Calculated properties

heavily doped SiGe (F-43m) with 3.12% substitution of Ge by N ([N] = 7.3×10²⁰ cm⁻³), ordered alloy, neutral dopants in a periodic supercell, undoped r2SCAN lattice parameters, 3m site symmetry, without SOC
functional: LAK on r²SCAN geometries
remark: not checked against measurements
calculated mean in-gap impurity-band position ⟨EIB⟩ − E_VBM (minority spin): 1.05 eV
calculated low-energy edge of the spin-minority impurity band (IB) in the forbidden gap, measured from the VB top: 0.61 eV
calculated E_top − E_VBM of the minority-spin in-gap impurity band: 1.21 eV
occupancy of the minority-spin in-gap impurity band: 0.0 %
N site-projected character of the minority-spin impurity band (IB) within the bandgap: 11 %
contribution of the atoms neighboring N to the minority-spin in-gap impurity band: 29 %

HfZrO4 in Pc, Cu on Hf's site, polar orthorhombic phase, Hf and Zr in alternate (001) planes, charge +1, spin 2, about C1 symmetry, nucleus: Hf with 7 O at 2.09 to 2.21 Å, 3.82 Å from the atom with the most spin
functional: DD-PBE0 on HSE06 geometries
remark: hardly checked against measurements for such a metal; this charge is never the stable one; a lower, rearranged state exists; the isotropic part lacks core polarization
Hf-177 isotropic HFCC: -4.91 MHz
¹⁷⁷Hf anisotropic hyperfine parameter b (A∥ = a + 2b): 0.10 MHz

V_O near the a-Al2O3/a-InGaZnO4 interface, 1.6 Å into the amorphous InGaZnO4 from interface 2, total charge +1, reaction: H in the O vacancy → the vacancy + H on a nearby anion
functional: r²SCAN + transition-state theory with a kT/h prefactor
remark: one path at one site in one model; the products have a lower arrangement; not checked against measurements
base-10 logarithm of the reverse rate constant (s⁻¹) including zero-point energy at 125 °C: 4.7
base-10 logarithm of the reverse rate constant (s⁻¹) including zero-point energy at 400 °C: 8.3

clean NiAl(110) slab, O atom (bonded to C, and to Al of the surface; one of 2 alike) of intact adsorbed Cr(CO)6, θ = 1.08 nm⁻²
functional: r²SCAN on r²SCAN+rVV10 geometries
remark: at best metastable, as a reacted form is lower
Bader atomic charge q(O) in the electronic ground state: -1.31 e
Bader charge on O in the core-hole state, including the charge of the hole: -0.84 e
change in adsorbate Bader electron population from the ground state to the core-hole state (overestimates electron transfer): 0.90

monoclinic polymorph of HfO2 (space group P21/c), on a (101) polar-phase template at +3% epitaxial strain, each phase in its own minimum-energy orientation
functional: r²SCAN+rVV10
remark: not checked against measurements
⟨ε^S⟩, static relative permittivity: 17.4
static permittivity normal to the film (at fixed strain, with its long axis at about 45° to the film's normal, its twofold axis in the film's plane and the normal within its obtuse angle): 19.0
ε∞ (mean): 4.69
minimum principal value of the static relative permittivity tensor at fixed strain: 14.7
middle principal static relative permittivity at fixed strain: 17.8
largest principal low-frequency dielectric constant, clamped (fixed strain): 19.9

O vacancy filled by one H in amorphous Ga2O3, mean value over the sites
functional: HSE06 (relaxed in HSE06) + transition-state theory with r²SCAN prefactors
remark: a learned potential made the glass; not checked against measurements
log10 hopping rate [s⁻¹], metal-bound H to OH, lowest-Ea hop, charge state +1, 100 °C: -4.4
log10 hopping rate [s⁻¹], metal-bound H to OH, lowest-Ea hop, charge state +1, 250 °C: 0.5
log10 hopping rate [s⁻¹], metal-bound H to OH, lowest-Ea hop, charge state +1, 400 °C: 3.3

Si4O5N2/Si(001) interface, Si atom (bonded to 2 O at 1.64 to 1.65 Å and 2 Si at 2.37 to 2.41 Å; 2.9 Å from the defect's centre; 0.6 Å into the Si from the interface) at interstitial H (charge +1; 1.7 Å into the amorphous Si4O5N2 from the interface) in a stack
functional: PBEsol ΔSCF on HSE06 geometries
remark: atoms' shifts narrowly missed their lab check; one small model of the interface; the frozen core made Si's shifts 12% too large in test molecules
Si 2p BE shift vs. the same atom without the defect: 0.48 eV
Si 2p core-level shift in the initial-state approximation, with respect to the same atom in the absence of the defect: 0.55 eV
screening part of the defect-induced Si 2p core-level shift (same atom, with vs. without the defect): -0.07 eV

InGaZnO4 with an amorphous structure, O atom (neighbours Ga at 1.92 Å (which has 4 O), Zn at 1.97 Å (4 O), In at 2.13 Å (5 O), Zn at 2.25 Å (5 O); 2.48 Å from the defect) at an O vacancy (charge 0; the missing O was bonded to 3 In and 1 Ga; nearest metals Ga at 1.8 Å, In at 2.0 Å, In at 2.3 Å, In at 2.6 Å and Ga at 3.6 Å), 1 eV broadening, energies calibrated against the measured ZnO peak
functional: r²SCAN with half a core hole
remark: not checked against measurements; a learned potential made the glass; it may ionize in a larger cell
O K-edge XANES peak height (absolute cross section, peak 1 of 3): 0.71 Mb
cross section at the 2nd of 3 maxima in the O K-edge NEXAFS: 1.15 Mb
O K-edge absorption cross section at the 3rd of 3 peaks: 0.68 Mb